Simulation summary

Within PBE0@PBE, a neutral N interstitial in wurtzite AlN (space group P63mc) (36-atom cell) is found to have a calculated highest occupied to lowest unoccupied eigenvalue gap of 2.449 eV, a total spin magnetic moment of the cell of 1 Bohr magnetons and a largest single-site spin moment (m_max) of 0.213 Bohr magnetons. P substituting for C in 3C-SiC (space group F-43m) (12.5% P) was studied in RPBE, where its calculated highest occupied to lowest unoccupied eigenvalue gap equals 0.000 eV. Within DFT (PBE), enargite-type copper selenophosphate is found to have a calculated highest occupied to lowest unoccupied eigenvalue gap of 0.073 eV. trigonal WCrS2Se2 (space group P3m1) was studied in rev-vdW-DF2, where its calculated highest occupied to lowest unoccupied eigenvalue gap equals 0.075 eV.